DFT results

Compound	Space group	Theory	Electron-phonon coupling λ
FeRuSi	Pnma	linear response in PBEsol	0.28